Q: What does PBEsol+DMFT give for ordered ReO3-type FeZrF6?
A: The largest long-lived d-shell local moment in the paramagnetic state is 3.912 μ_B and the largest instantaneous d-shell magnetic moment is 3.924 μ_B.